- a-HfO2 (6.7 F/nm²), C atom (bonded to 2 O and C) of intact adsorbed acetic acid, coverage = 0.84/nm2: r2SCAN ΔSCF on r2SCAN+rVV10 geometries (remark: not checked against measurements; one small patch, and a learned potential made the glass; the surface is metastable, as it has a lower form; at best metastable, as a reacted form is lower; a bond of the surface opens; less sure, as electrons probably drifted into a level that the hole pulls down) C 1s XPS chemical shift referenced to the C atom bonded to C and 2 O in the free AcOH molecule -0.01 eV, ΔBE_final-state(C 1s) vs. C bonded to 2 O and C in AcOH(g) -2.01 eV